Within PBEsol, Cd3SnTe4 (Pm-3m) (+2.25% shear strain between [110] and [001]) is found to have a DOS near E<sub>F</sub> (about ±0.2 eV) of 0.209 states/eV per atom, a strain energy E<sub>s</sub> of 0.831 meV per atom and a shearing stress of 0.442 GPa.
Hf<sub>2</sub>Ti<sub>4</sub>PtSb (Pm, no. 6) was studied in SG4, where its DOS near E<sub>F</sub> (about ±0.2 eV) equals 0.922 states/eV per atom.
Within LDA, ZrCo<sub>2</sub>P<sub>2</sub> (P-3m1, no. 164) is found to have a DOS near E<sub>F</sub> (about ±0.2 eV) of 0.821 states/eV per atom.
Within rVV10, LaPd (Pnma, no. 62) (in the PuPd lattice) is found to have a DOS near E<sub>F</sub> (about ±0.2 eV) of 0.786 states/eV per atom.
YRh<sub>2</sub>P<sub>2</sub> (P4/nmm, no. 129) was studied in LDA, where its DOS near E<sub>F</sub> (about ±0.2 eV) equals 0.506 states/eV per atom.
Within PBEsol, CrPd3 (I4/mmm) (at 5 GPa) is found to have a DOS near E<sub>F</sub> (about ±0.2 eV) of 1.242 states/eV per atom, a spin polarization ratio near the Fermi energy of 55.87 % and a maximum atom-resolved spin moment of 2.555 Bohr magnetons.
Within LAK, Zr<sub>2</sub>Si (I4/mcm, no. 140) (+1.5% [001] uniaxial strain) is found to have a DOS near E<sub>F</sub> (about ±0.2 eV) of 0.473 states/eV per atom.
Within TM, Cd2Si (Fm-3m) is found to have a DOS near E<sub>F</sub> (about ±0.2 eV) of 0.206 states/eV per atom and a mean Fermi velocity ⟨v<sub>F</sub>⟩ of 8.532 10⁵ m/s.
Mg<sub>4</sub>PdAu<sub>2</sub> (R-3m, no. 166) was studied in LDA, where its DOS near E<sub>F</sub> (about ±0.2 eV) equals 0.322 states/eV per atom.
Within BLYP, MoCu3Te4 (P-43m) is found to have a DOS near E<sub>F</sub> (about ±0.2 eV) of 0.777 states/eV per atom.
W<sub>5</sub>V<sub>2</sub> (I4/mmm, no. 139) was studied in WC, where its DOS near E<sub>F</sub> (about ±0.2 eV) equals 0.510 states/eV per atom.
Within PBEsol, Ni<sub>3</sub>Cu<sub>3</sub>Ga<sub>2</sub> (Pmmm, no. 47) is found to have a DOS near E<sub>F</sub> (about ±0.2 eV) of 0.350 states/eV per atom.
Within HSE06, Sr<sub>4</sub>CuAg<sub>3</sub>Zn<sub>2</sub> (Cm, no. 8) (ε<sub>biax</sub> = +2% in the (001) plane) is found to have a DOS near E<sub>F</sub> (about ±0.2 eV) of 0.444 states/eV per atom, a strain energy E<sub>s</sub> of 3.787 meV per atom and an average in-plane stress (tensile positive) of 1.059 GPa.
Hf<sub>3</sub>Pd<sub>2</sub>Pb<sub>3</sub> (P-62m, no. 189) was studied in HSE06, where its DOS near E<sub>F</sub> (about ±0.2 eV) equals 0.454 states/eV per atom.
Within r2SCAN, Cu<sub>2</sub>In<sub>3</sub>Au<sub>2</sub> (C2/m, no. 12) is found to have a DOS near E<sub>F</sub> (about ±0.2 eV) of 0.312 states/eV per atom.
Within BLYP, PdNi<sub>2</sub>B (Cmcm, no. 63) (ε<sub>biax</sub> = +1% in the (001) plane) is found to have a DOS near E<sub>F</sub> (about ±0.2 eV) of 0.621 states/eV per atom.
Within r2SCAN, RuCu<sub>3</sub>Ga<sub>5</sub> (I-4m2, no. 119) (P = 10 GPa) (remark: doubtful) is found to have a DOS near E<sub>F</sub> (about ±0.2 eV) of 0.387 states/eV per atom.
Within HSE06, Co<sub>4</sub>PtNi (P-6m2, no. 187) is found to have a DOS near E<sub>F</sub> (about ±0.2 eV) of 0.325 states/eV per atom, a spin polarization ratio near the Fermi energy of -21.25 % and a maximum atom-resolved spin moment of 2.313 Bohr magnetons.
Within HSE06, Nb<sub>7</sub>Mo (P4/mmm, no. 123) (ε<sub>biax</sub> = -0.75% in the (110) plane) is found to have a DOS near E<sub>F</sub> (about ±0.2 eV) of 0.987 states/eV per atom, a strain energy E<sub>s</sub> of 0.756 meV per atom and an average in-plane stress (tensile positive) of -0.986 GPa.
Within revTPSS, BaAuSn<sub>3</sub> (I4mm, no. 107) (-3% biaxial strain in (001), no Poisson relaxation) is found to have a DOS near E<sub>F</sub> (about ±0.2 eV) of 0.220 states/eV per atom.
Within PBEsol, Pt<sub>3</sub>AgCu<sub>4</sub> (Pmm2, no. 25) (-3% [010] uniaxial strain) is found to have a DOS near E<sub>F</sub> (about ±0.2 eV) of 0.493 states/eV per atom and a tension-positive uniaxial stress of -1.910 GPa.
Within HSE06, TiRhCo<sub>2</sub> (P4/mmm, no. 123) (remark: doubtful: a missing or small moment may come from starting with too little spin, or none) is found to have a DOS near E<sub>F</sub> (about ±0.2 eV) of 0.476 states/eV per atom and a mean Fermi velocity ⟨v<sub>F</sub>⟩ of 5.381 10⁵ m/s.
InCuBi2O2S2 (P-4m2) (on the lattice of LiCuBi2O2S2) was studied in SG4, where its DOS near E<sub>F</sub> (about ±0.2 eV) equals 0.362 states/eV per atom.
CdSn<sub>4</sub>Se<sub>5</sub> (I4/mmm, no. 139) was studied in LDA, where its DOS near E<sub>F</sub> (about ±0.2 eV) equals 0.051 states/eV per atom.